| Compound | System | Functional | Remark | Result |
|---|---|---|---|---|
| a free-standing (110) film of 8 cation layers cut from monoclinic (P21/c) ZrO2 | with 3 HCl taken up on each face per 39 Å² cell | LDA on r²SCAN+rVV10 geometries | not checked against measurements | surface energy (mean of both faces, relative to the crystal and free HCl at 0 K) -0.6 J/m²; energy relative to the bulk monoclinic (P21/c) phase and free HCl at 0 K -173.5 meV per cation; energy change from the bare film (per HCl taken up, negative if favorable) -1.716 eV |
| unsupported (100) nanosheet comprising 6 cationic layers of m-Hf0.5Zr0.5O2 (P21/c) | Hf and Zr in alternate planes, with 4 H2O taken up on each face per 27 Å² cell | HSE06 on r²SCAN+rVV10 geometries | the same calculation in r2SCAN+rVV10 missed its lab check | surface energy (mean of both faces, relative to the crystal and free H2O at 0 K) -0.6 J/m²; energy change from the bare film (per H2O taken up, negative if favorable) -0.998 eV |
| unsupported 8-cation-layer (110) slab cleaved from ferroelectric o-HfO2 (Pca21) | polar axis c, with 1 × (O replaced by NH) on each face per 36 Å² cell | r²SCAN+rVV10 | not checked against measurements | surface energy (mean of both faces, relative to the crystal and free NH3 and H2O at 0 K) 2.6 J/m²; energy relative to the bulk monoclinic (P21/c) phase and free NH3 and H2O at 0 K 774.2 meV per cation; energy of the crystal that it was cut from relative to the bulk monoclinic (P21/c) phase 44.8 meV per cation; energy change from the bare film (per O replaced by NH, taking up NH3 and giving off H2O, negative if favorable) 1.114 eV |